| Formula | Space group | Theory | Result | measured |
|---|---|---|---|---|
| Na3Cr2SbO6 | C2/m | PBE+U | enthalpy of formation -1.99 eV/atom | - |
| YMnGa intermetallic | P4/nmm | r²SCAN | density of states N(E) averaged over approximately E_F ± 0.2 eV 0.638 states/eV per atom; spin polarisation near the Fermi level -1.37 %; max. atomic spin moment m_s 3.375 μ_B | - |
| TaMoSe4 | P-6m2 | r2SCAN+D3(BJ) | density of states N(E) averaged over approximately E_F ± 0.2 eV 0.393 states/eV per atom | - |
| ferroelectric LiNbO3 | R3c | GGA-PBEsol | computed bandgap energy 3.50 eV | band gap 4.2 eV (trigonal, single crystal) |